formula  case  functional  remark  result
the gas-phase dissociative ionization e⁻ + VOCl → VCl + O⁺ + 2 e⁻  -  ωB97M-V//ωB97X-D3(BJ)  not checked against measurements  thermochemical threshold at 0 K 20.09 eV
adsorbate-free β-Ga2O3(010)  surface Ga atom (bonded to 6 O; 1.5 Å below the surface's top heavy atom; one of 4 alike)  PBEsol ΔSCF on r2SCAN+rVV10 geometries  its lab check passed, but had no case like this; the surface is metastable, as it has a lower form; its calibration, in a metal, may not carry over  binding energy E_b of the gallium 2p3/2 level with respect to the vacuum level on a scale anchored to one measured peak 1122.89 eV
gaseous Zr(tBu)Cl3  name: (tert-butyl)trichlorozirconium  r2SCAN-D4//ωB97X-D3(BJ)  not checked against measurements  vertical ionization potential 8.58 eV; adiabatic ionisation energy 7.84 eV; E(neutral) − E(anion) with both at the neutral equilibrium geometry 0.52 eV; electron affinity E(optimized neutral) − E(optimized anion) 1.10 eV; E(neutral) − E(anion) at the anion's equilibrium geometry 1.59 eV
intermediate in the gas-phase oxidative addition of Si2H6 to RhCl(CO) to give Rh(SiH3)2Cl(CO)  triplet electronic state, with both the bonds the reaction breaks and those it forms  ωB97M-V//ωB97X-D3(BJ)  not checked against measurements  relative enthalpy ΔH at 298 K (isolated reactants taken as zero) -75.3 kJ mol⁻¹
the 180° domain wall on (10-10) in wurtzite Ga0.917B0.083N  the zigzag inversion boundary IDB*, one random arrangement of 216 sites  PBEsol on r2SCAN+rVV10 geometries  not checked against measurements  domain wall energy 320 mJ/m²; mean areal energy barrier for flat-wall motion over one step 526 mJ/m²
B-ditantalum pentoxide  substitutional Rh on the Ta site  r²SCAN  the spin is unsure  no. of unpaired electrons for defect charge -2 0.0; no. of unpaired electrons for defect charge -3 1; local magnetic moment on the Rh atom in charge state +3, within its PAW sphere 0.72 μB; local magnetic moment on the Rh atom in charge state +2, within its PAW sphere 0.93 μB; local magnetic moment on the Rh atom in charge state +1, within its PAW sphere 1.24 μB; local magnetic moment on the Rh atom in charge state 0, within its PAW sphere 0.97 μB
gaseous NiHBr  name: bromohydridonickel  PBE0-D3(BJ)//ωB97X-D3(BJ)  not checked against measurements  vertical ionization potential 10.28 eV; adiabatic ionisation energy to the rearranged cation 8.28 eV; E(neutral) − E(anion) with both at the neutral equilibrium geometry 2.26 eV; electron affinity E(optimized neutral) − E(optimized anion) 2.46 eV; E(neutral) − E(anion) at the anion's equilibrium geometry 2.57 eV
low-density amorphous InGaZnO4 (5.24 g/cm³)  Zn atom (neighbours O at 1.82, 1.94 and 1.97 Å; nearest metal Ga at 2.67 Å; 1.77 Å from the defect) at an O vacancy (charge +2; the missing O was bonded to 1 Ga and 3 Zn; nearest metals Zn at 1.8 Å, Ga at 2.0 Å, Zn at 2.8 Å, Zn at 2.8 Å and In at 3.5 Å)  r²SCAN  not checked against measurements; a learned potential made the glass; includes a lasting rearrangement of the glass; without the cell's charged background, about 0.2 eV higher per unit of positive charge; with the core hole its sign may differ  initial-state chemical shift of the Zn 1s binding energy from its mean in the defect-free film 0.67 eV; ΔE_B(Zn 1s, initial state) with respect to the same site in the defect-free cell 0.75 eV